Computed values

Crystal	Space group	Case	Method	Work function φ [eV]
LaYO2	R-3m	(01-12) surface	r2SCAN	2.4
Ta5 W4	I4/mmm	(310) surface plane	r²SCAN+rVV10	4.1
Nb2 Se1 Te2	C2/m	(100) surface plane	r²SCAN+rVV10	4.6
Na2Ca2Ta3O10	I4/mmm	(001) surface	r2SCAN	2.1
Al4 Au4 Ba1	I4/m	(121) surface plane	r2SCAN	3.9
Mo1 Nb2 Ti3	P2_1/m	(010) surface plane	r2SCAN	4.5
Na2Au2Sn	C2/c	(101) surface	r2SCAN	3.7
Ni1 Pt1 Si2	P2_1/m	(001) surface plane, no spin	r2SCAN	4.8
Ca2NiPd2	Immm	(001) surface, no spin	r2SCAN	2.2
Co4 Ga3 Ta1	I4/mmm	(101) surface plane	r2SCAN	4.7
In3O4	Fd-3m	(100) surface	r2SCAN	3.6
Fe2Pd	Fd-3m	(210) surface	r2SCAN	4.2